Simulation summary

anatase-type tin dioxide, neutral point defect V_Sn, 30-atom cell, Sn-rich
functional: r2SCAN
defect formation enthalpy ΔHf: 12.75 eV

tetragonal InAl2BN4 (space group P-42m), neutral point defect Li_i, 64-atom cell, from the pure elements
functional: PBEsol
defect formation enthalpy ΔHf: 1.23 eV

monoclinic CsAlTe3 (space group P2_1/c), neutral point defect Ar_i, 40-atom cell, from the pure elements
functional: AM05
remark: doubtful: it includes the strain energy of another functional's geometry
defect formation enthalpy ΔHf: 0.75 eV

tetragonal Ag12InSn3 (space group P4/mmm), neutral point defect V_Ag (site 4 of 5), 32-atom cell, from the pure elements
functional: r2SCAN
defect formation enthalpy ΔHf: 0.47 eV

tetragonal Co8Ni (space group I4/mmm), neutral point defect Ni_Co (next to 11 Co and 1 Ni), 27-atom cell, Co-rich
functional: HSE06
remark: doubtful: it includes the strain energy of another functional's geometry
defect formation enthalpy ΔHf: 0.90 eV

Ti3WGeSi7 (space group P2), neutral Ge-on-Si antisite (site 7 of 7), 36-atom cell, from the pure elements
functional: r²SCAN+SOC
remark: doubtful: it includes the strain energy of another functional's geometry
defect formation enthalpy ΔHf: 0.51 eV

monoclinic ordered Sn0.5Ge0.5Se (space group Cm), neutral point defect V_Se (site 3 of 8), 48-atom cell, from the pure elements
functional: PET-MAD-S 1.6 (machine-learned potential)
remark: doubtful: the cells may differ in a second way, such as a distortion that only some of them made, so their differences needn't come from the stated change
defect formation enthalpy ΔHf: 2.20 eV

rhombohedral V2AlN (space group R-3m), neutral point defect Vac_Al, 28-atom cell, from the pure elements
functional: vdW-DF2
remark: doubtful: it includes the strain energy of another functional's geometry
defect formation enthalpy ΔHf: 1.73 eV

rhombohedral Ca3ZrTa3N8 (space group R-3m), neutral point defect V_Ca, 30-atom cell, from the pure elements
functional: PET-OMAD-S (machine-learned potential)
defect formation enthalpy ΔHf: 3.02 eV

YBiO2F2 (space group P-4m2), neutral Y-on-Bi antisite, 24-atom cell, from the pure elements
functional: r2SCAN
defect formation enthalpy ΔHf: -6.98 eV

hexagonal Hf2Zr3Sb3 (space group P6_3/mcm), neutral point defect V_Zr, 32-atom cell, from the pure elements
functional: r²SCAN+D3(BJ)-ATM
defect formation enthalpy ΔHf: 1.18 eV

triclinic CuI3 (space group P-1), neutral point defect V_I (site 1 of 3), 32-atom cell, Cu-rich
functional: r²SCAN+D3(BJ)-ATM
remark: doubtful: it includes the strain energy of another functional's geometry
defect formation enthalpy ΔHf: 0.40 eV

cubic IrCo7 (space group Fm-3m), neutral point defect V_Co (next to 10 Co and 2 Ir), 32-atom cell, Ir-rich
functional: r2SCAN
defect formation enthalpy ΔHf: 1.77 eV

rhombohedral Mg2GeO4 (magnesium orthogermanate) (space group R-3), neutral point defect V_Mg (site 2 of 2), 42-atom cell, from the pure elements
functional: PBEsol
defect formation enthalpy ΔHf: 8.17 eV

Ga3Al3P5As (space group P2), neutral As-on-P antisite (site 3 of 3), 24-atom cell, from the pure elements
functional: r2SCAN
defect formation enthalpy ΔHf: 0.23 eV

orthorhombic Ca2SnS4 (space group Ama2), neutral point defect Sn_Ca (8-fold site), 28-atom cell, from the pure elements
functional: r2SCAN
defect formation enthalpy ΔHf: 4.23 eV